Within GFN1-xTB (tight binding), MoWNb2S8 in Pmm2 (remark: doubtful: it relaxed to a cell whose proportions differ from the given one's by over 8%) is found to have a DOS within ~0.4 eV of EF of 0.506 states/eV per atom, a Voigt–Reuss–Hill shear modulus of 27.43 GPa, a modulus of elasticity (Hill average) of 70.48 GPa and a Poisson's ratio (Hill) of 0.285.

Sr2InVO6 in P4/mmm was studied in DFT (r2SCAN), where its DOS within ~0.2 eV of EF equals 0.076 states/eV per atom.

Within DFT (PBE), Bi2CuAg5 in Pmm2 is found to have a mass per unit volume of 10.32 g/cm3, an average distance from each atom to its closest neighbor of 2.865 Å, an a-axis length of 4.724 Å, a b-axis lattice constant of 5.906 Å, a c-axis lattice parameter of 5.885 Å and an average Bi-site bond length (12 nearest neighbors) of 3.163 Å.

HfZrSi2 in Pmmm was studied in DFT (r2SCAN), where its mass per unit volume equals 7.549 g/cm3, its average distance from each atom to its closest neighbor equals 2.710 Å, its a-axis length equals 3.775 Å, its b-axis lattice constant equals 3.890 Å, its c-axis lattice parameter equals 4.881 Å and its average Hf-site bond length (12 nearest neighbors) equals 2.972 Å.

Within DFT (PBE), Ni2MnZr3Si6 in Immm is found to have a magnetic moment of 0.00 μ_B/atom.

Within DFT (r2SCAN), ZrTiO4 in P21/m (at 6 GPa) is found to have a V/N of 10.6 Å3/atom.

Within DFT (PBEsol), MoW3S4Te4 in Pm (remark: doubtful: it includes the strain energy of another functional's geometry) is found to have a formation energy of -0.40 eV per atom.

Al5NP2As2 in R3m was studied in MACE-MPA-0 (machine-learned potential) (remark: without LO-TO splitting), where its highest Γ-point phonon frequency equals 671 cm-1.

Within DFT (PBE), tetragonal InTe in I4/mcm (-0.75% uniaxial strain along [110]) is found to have a mean lateral strain ε_lat of 0.135 %.

Within DFT (PBEsol), Ga3BAs4 in R3m is found to have a V/N of 20.8 Å3/atom.

WNbSe2Te2 in P3m1 was studied in rev-vdW-DF2, where its V/N equals 23.7 Å3/atom.

Within DFT (PBE), GaIn3Sc2N6 in P4mm (+1.2% [001] uniaxial strain) is found to have a strain energy of 0.923 meV per atom and a σ_uniaxial (tensile > 0) of 2.071 GPa.

Within r²SCAN+D3(BJ), SnZnCu2O4 in P4mm (2 GPa) is found to have a volume strain εV of -5.366 %.

Fe4Sr4O11 in Cmmm (-2% [001] uniaxial strain) was studied in DFT (PBEsol), where its magnetic moment equals 0.74 μ_B/atom.

Within SCAN, Al2PtMn6 in P-62m (15 GPa) (remark: doubtful) is found to have a V/N of 11.0 Å3/atom.

Ge4Sn in C2/m was studied in DFT (PBEsol), where its V/N equals 25.1 Å3/atom.

Within PBE0@PBE, Ge2BiSb3Te8 in Pm ((001) in-plane biaxial strain of -2%) (remark: doubtful: the step to a band edge, which was taken from another method's bands, may not hold here) is found to have a calculated direct band gap of 0.967 eV.

Within MACE-MPA-0+D3(BJ) (machine-learned potential), MgAl2SnO6 in P-3m1 (-1% biaxial strain in the (0001) plane) is found to have a V/N of 11.0 Å3/atom.

A sheet of W2MoS5Se (+1% uniaxial strain along a shortest lattice vector, other dimensions held) was studied in DFT (PBE), where its calculated direct band gap equals 1.685 eV.

Within PET-OMat-S (machine-learned potential), Nb2AsP in Pc (-0.75% biaxial strain in the (001) plane) is found to have a strain energy of 1.787 meV per atom and a mean biaxial stress (tension positive) of -2.329 GPa.

cubic AlCs3F6 (uniaxially strained by +1% along [110], zero transverse strain) was studied in DFT (PBEsol), where its average distance from each atom to its closest neighbor equals 2.215 Å, its smallest first-neighbour distance of cesium equals 2.783 Å and its maximum first-shell bond length around cesium equals 3.329 Å.

Within DFT (PBE), TaTi in P-3m1 is found to have a DOS within ~0.2 eV of EF of 1.462 states/eV per atom and an average vF of 2.906 10⁵ m/s.

Within DFT (PBE), NbTaNa2O6 in Pm is found to have a calculated band-gap energy of 2.21 eV.

Within DFT (r2SCAN), Rb2KFe3O6 in P-1 is found to have a magnetic moment of 0.42 μ_B/atom.

Ga3As2Sb in Imm2 ((001) in-plane biaxial strain of -0.75%) was studied in PET-OMat-S (machine-learned potential), where its V/N equals 25.6 Å3/atom.

Within SevenNet-l3i5 (machine-learned potential), TaZrSi4 in Amm2 is found to have a lowest zone-center optical phonon frequency (negative if imaginary) of 102.9 cm-1.

Within EAM (force field), Al6WTa in P-6m2 is found to have a V/N of 16.9 Å3/atom.

Within PBE+D3(BJ), Zn2Cl3Br in P3m1 is found to have a calculated band-gap energy of 3.22 eV.

Al2Sn in P6222 was studied in PET-OMat-S (machine-learned potential), where its Voigt–Reuss–Hill shear modulus equals 7.31 GPa, its modulus of elasticity (Hill average) equals 21.00 GPa, its elastic stiffness constant C11 equals 69.98 GPa, its elastic stiffness constant C12 equals 52.05 GPa, its elastic stiffness constant C13 equals 43.61 GPa and its elastic stiffness constant C33 equals 83.74 GPa.

Within PET-OMAD-S (machine-learned potential), GaW4S8 in F-43m ((001) in-plane biaxial strain of +1.5%) is found to have a strain energy of 3.958 meV per atom and a mean biaxial stress (tension positive) of 2.321 GPa.

PbWSe4 in P2/m (on the lattice of SnWSe4) was studied in r²SCAN+rVV10, where its DOS within ~0.2 eV of EF equals 0.303 states/eV per atom.

HfWO4 in P4/mmm was studied in DFT (r2SCAN) (remark: doubtful: it includes the strain energy of another functional's geometry), where its formation energy equals -2.67 eV per atom.